Computed values

According to r2SCAN, Na3Sr2YbSb2As [Amm2, no. 38] has a r2SCAN E_g w/o SOC of 0.18 eV.

At the r2SCAN level, PdV3O9 [C2/c] shows a net magnetic moment μ of 0.00 μB/atom.

At the r2SCAN level, Pr3Sn [Pm-3m] (remark: metallic, and in good metals electrons carry most of the heat) shows a ratio of bulk modulus to shear modulus of 1.92, a longitudinal elastic wave velocity (v_l) of 3.33 km s⁻¹, a shear-wave speed c_s of 1.85 km s⁻¹, a Debye velocity of 2.06 km s⁻¹, a Debye temperature θ_D of 195 K and a minimal lattice thermal conductivity (k_min) of 0.40 W/mK.

According to r2SCAN, HfNb2Ga [Cmcm, no. 63] has a C44 of 66.7 GPa, a C55 of 85.6 GPa and a C66 of 54.8 GPa.